Computed values

Task: estimate the rev-vdW-DF2//r2SCAN+rVV10 result for the etch step (*O)3SiF + H(g) → (*O)2SiF• + *OH (H• breaking the Si-O back bond, from the O side) on (101) face of low cristobalite (SiO₂) bearing 4.9 F atoms per nm² (1.63 nm² cell) (remark: r2SCAN+rVV10 missed its lab check on barriers; a lower path may exist; semilocal DFT tends to lower or remove radicals' barriers).
Answer: activation barrier relative to the adsorbed reactants 1.44 eV, saddle-point energy relative to the separated-reactant asymptote 1.37 eV, reverse barrier 0.60 eV and overall reaction barrier, taken as the greatest climb from any state to one after it 1.44 eV

Task: estimate the ωB97M-V//ωB97X-D3(BJ) result for the gas-phase dissociative electron attachment e⁻ + Sn(MeCp)2 → Sn(MeCp) + MeCp⁻ (remark: not checked against measurements).
Answer: thermodynamic threshold energy at 0 K 1.07 eV

Task: estimate the harmonic transition-state theory on r2SCAN+rVV10//rev-vdW-DF2 result for the reaction Ru(Me-amd)2(CO)2* → Ru(Me-amd)2(CO)* + CO* on Ru(10-15) precovered with 5.9 Si per nm² (1.69 nm² cell, Me-amd: N,N'-dimethylacetamidinate) (remark: the same calculation in rev-vdW-DF2 missed its lab check on clean surfaces' barriers; no saddle, as the path falls straight to the products; may be too fast, as any rise to the separated fragments isn't counted).
Answer: log10 γ at 300 °C, γ = reaction probability per gas-surface collision 0.0

Task: estimate the ωB97M-V/SMD//B3LYP-D4 result for the cleavage of the Si–O bond in Si(OH)₂F-OH by aqueous H₂F₃⁻ (3 further explicit waters, etchant at 1 mol/L, associative path) (remark: this method missed its lab check).
Answer: E_elec(RC) rel. to isolated reactants -64.1 kJ/mol, electronic energy of the first saddle point (Si–F bond formation) measured from the separated reactants -42.8 kJ/mol, electronic energy ΔE of the first intermediate (an adduct) with the separated reactants as zero -69.8 kJ/mol, electronic energy of TS2 (3 H transfers) relative to the separated reactants -45.1 kJ/mol, relative electronic energy of the second intermediate (adduct, separated reactants set to zero) -71.9 kJ/mol and third-step (Si–O bond scission) transition-state electronic energy relative to the reactants at infinite separation -58.9 kJ/mol

Q: What does ωB97M-V/C-PCM//B3LYP-D4 give for the aqueous cleavage of the Si-O bond of SiF3-OAl(OH)3⁻ (a cluster model of a silicate of Al) by water (helped by H3PO4) (3 further explicit waters, etchant at 1 mol/L, associative path) (remark: this method missed its lab check; the vibrations don't confirm a saddle; the metal has fewer neighbors than in many solids, so may react far more easily than its film; the metal may hold too few waters; forms with a further bridge, which can be much lower, were left out)?
A: The ΔG‡ at 25 °C (maximum rise in G from the reactants or any prior minimum) is 45.3 kJ/mol and the log₁₀(k_TST/s⁻¹) per bond (25 °C, [etchant] = 1 M) is 4.9.

Q: What does HISS give for a pair made of C-site Cl and Si-site vanadium in 4H-SiC (space group P6₃mc, no. 186) (on the hexagonal site of C and the hexagonal site of Si, net spin 2 μB at charge 0 and 3 μB at charge -1, in a metastable form at charge 0) (remark: the spin is unsure; depends on the cell's size; this method missed its lab check)?
A: The trap level Et − Ev (−1/0) is 3.19 eV and the trap depth Ec − Et (−1/0) is 0.49 eV.

Q: What does rev-vdW-DF2 give for the reaction Ti(CH3C(CH3)O)* → Ti* + CH3C(CH3)O* on Si/Ti-terminated Ti5Si3(0001)?
A: The breaking Ti-O bond distance at the TS is 3.75 angstrom, the abs(ν_imag) at the TS, rigid slab is 117 1/cm, the transition-state net Bader charge of the adsorbate is -0.17 e and the ZPVE correction to the forward barrier height is 0.00 eV.

Q: What does HSE06 on r2SCAN geometries give for a Ga atom (bonded to 5 O; 3.61 Å from the defect) at an O vacancy (charge +2; the missing O was bonded to 1 Ga and 2 Zn; nearest metals Zn at 2.3 Å, Zn at 2.6 Å, Ga at 2.9 Å, Zn at 3.1 Å and Zn at 3.1 Å) in amorphous Ga-Zn oxide (Ga:Zn = 1:2) (remark: such values missed their lab check; a learned potential made the glass)?
A: The ⁷¹Ga quadrupolar coupling constant C_Q is 18.3 MHz.

Task: estimate the collision-limit rate theory on ωB97M-V//ωB97X-D3(BJ) result for the protolytic elimination of HCl from In(CH₃O)₂Cl + CH₃OH to form In(CH₃O)₃ in the gas phase (remark: this method missed its lab check on rates; no saddle was found, and the real rate may be far lower).
Answer: base-10 logarithm of an upper bound on the probability of reaction per collision (100 °C, high-pressure limit) -14.2, base-10 logarithm of an upper bound on the probability of reaction per collision (200 °C, high-pressure limit) -11.5, base-10 logarithm of an upper bound on the probability of reaction per collision (300 °C, high-pressure limit) -9.8 and base-10 logarithm of an upper bound on the probability of reaction per collision (400 °C, high-pressure limit) -8.5

Task: estimate the rev-vdW-DF2 result for a two-layer stack of MgBr₂ atop ZrSe₂ in the antiparallel registry lying halfway between AbC AcB and AbC BaC (sites lettered from the bottom, anions in capitals, strained to a common lattice) (remark: not checked against measurements).
Answer: change in electrostatic potential from the bottom vacuum to the top vacuum 123.5 mV

Task: estimate the HSE06 ΔSCF on r2SCAN+rVV10 geometries result for an N atom (bonded to N, and to Hf of the surface) of intact adsorbed N2 on (001) facet of monoclinic-phase HfO₂, fluorinated to 7.6 bridging F per nm² (coverage 0.95 per nm²) (remark: its lab check passed, but had no case like this; one of several forms of this termination; the surface is metastable, as it has a lower form; less sure, as electrons probably drifted into a level that the hole pulls down).
Answer: N 1s core ionization energy (relative to the vacuum level of the surface with no adsorbate, calibrated using one experimental peak) 409.32 eV

Task: estimate the HSE06 on r2SCAN geometries result for an O atom (bonded to 2 In and 1 Ga; 3.22 Å from the defect) at an O vacancy holding two H (charge +2; as one H on metal and a hydroxyl; the missing O was bonded to 1 In and 2 Zn; nearest metals Zn at 1.9 Å, Zn at 2.0 Å, In at 2.1 Å, In at 3.3 Å and Ga at 3.4 Å) in a-In–Ga–Zn–O with cation ratio In:Ga:Zn = 3:1:2 (remark: such values missed their lab check; a learned potential made the glass).
Answer: C_Q (e²qQ/h) of ¹⁷O 5.02 MHz